Calculated properties

the gas-phase dissociative electron attachment e⁻ + CoBr → Co + Br⁻ by r2SCAN-D4//ωB97X-D3(BJ) (remark: not checked against measurements; the double hybrid and the other functionals disagree) -> thermodynamic threshold (T = 0 K) 0.14 eV
germanium–chlorine bond scission in Ge(OH)3-Cl on reaction with OH⁻ under aqueous conditions, extra explicit waters: 3, etchant: 1 M, mechanism: associative, path: alternative to the lowest found by LC-ωPBE-D3(BJ)/SMD//B3LYP-D4 (remark: this method missed its lab check) -> overall free-energy barrier ΔG‡ (25 °C, largest climb from the reactants or any earlier minimum) 38.6 kJ/mol
reaction Ni(CH2CHCH2)(Cp)* → Ni(cyclo[CCHCHCHCH])(CH2CHCH2)* + H* on Al/Ni-terminated NiAl(110) precovered with 2.1 CH2CHCH2 per nm², in-plane cell area 0.94 nm² by harmonic transition-state theory on optB88-vdW//rev-vdW-DF2 (remark: the same calculation in rev-vdW-DF2 missed its lab check on clean surfaces' barriers; may be too fast, as any rise to the separated fragments isn't counted) -> base-10 logarithm of the forward reaction rate constant in s⁻¹ at 200 °C 0.8, base-10 logarithm of the forward reaction rate constant in s⁻¹ at 300 °C 2.9, base-10 logarithm of the forward reaction rate constant in s⁻¹ at 400 °C 4.4, log₁₀ of the reaction probability per gas-surface collision at 300 °C, without blocking by the layer -7.0
diamond (C), H_{C}, 1 × 10²⁰ defects per cm³ in the -1 charge state, 2 unpaired spins each, hydrogen displaced from the lattice site on relaxation, excluding scattering by free carriers by HSE06 (partly with r2SCAN force constants) + T-matrix and Boltzmann transport (remark: the same calculation in r2SCAN missed its lab check on dopants that give free carriers; leaves out scattering by the defect's spin or reorientation; from a small supercell, whose images affect the defect strongly) -> avg. phonon-defect scattering rate (ΔM only, f = 4 THz) 0.032 ns⁻¹, avg. phonon-defect scattering rate (ΔM only, f = 6 THz) 0.16 ns⁻¹, avg. phonon-defect scattering rate (ΔM only, f = 8 THz) 0.49 ns⁻¹, avg. phonon-defect scattering rate (ΔM only, f = 12 THz) 2.3 ns⁻¹, avg. phonon-defect scattering rate (ΔM only, f = 16 THz) 7.8 ns⁻¹, avg. phonon-defect scattering rate (ΔM only, f = 24 THz) 37 ns⁻¹
α-cristobalite SiO2(101) surface with 4.9 single silanol groups per nm², Hf atom (in C9H23HfN2O; bonded to O and 2 N, and to 2 O of the surface) of the adsorbed product of the step O-Hf(NEtMe)3* + iPrOH → O-Hf(NEtMe)2(OiPr)* + HNEtMe (earlier: Hf(NEtMe)4 binds at O-H and loses NEtMe as HNEtMe), coverage = 0.61/nm2 by HSE06 ΔSCF on r2SCAN+rVV10 geometries (remark: its lab check passed, but had no case like this; its calibration, in a metal, may not carry over; the product may have lower forms; less sure for a transition metal in a compound) -> Hf 4f7/2 XPS binding energy referred to the vacuum level of the surface before adsorption and calibrated to a single measured peak 21.12 eV
one CH4 molecule on free-standing monolayer h-BN with a four-atom hole (one N and its three neighbours) whose 6 rim atoms are replaced by O, in its physisorption well by HSE06-D3(BJ) on r2SCAN+rVV10 geometries -> computed E_g at Γ (68-atom periodic sheet) 5.84 eV
interstitial H near the interface of SiO2 on Si(001) (model 2), 0.4 Å into the Si from interface 2, bonded to 2 Si at charge +1, bonded to 1 Si at charge -1 by DFT (r2SCAN) (remark: one site in one model; its depth differs with its charge; the same calculation in HSE06 missed its lab check) -> effective correlation energy U (negative for negative-U behavior), charge state 0 -0.07 eV
bare TiN(100) versus amorphous Si3N4 with 4.3 NH2 and 4.3 NH per nm², initial uptake of RuO4 after the inhibitor butylamine (100 Pa; a layer with a one-molecule gap in each cell wherever it stays), precursor at 10 Pa by transition-state theory on rev-vdW-DF2//r2SCAN+rVV10 (no better than guessing on published processes) (remark: this method missed its lab check on sticking probabilities; first steps on ideal surfaces, not a film's selectivity; one patch of a glass that a learned potential made; the limits are for a further step that takes 1 s or no time; the slab has a lower form; this approach missed its lab check on selectivity; uptake on Si3N4 is rough; uptake on TiN(100) is rough) -> lower bound on log₁₀(r_TiN(100)/r_Si3N4) at 350 °C 7.8, upper bound on log10(r_TiN(100)/r_Si3N4) at 350 °C 10.1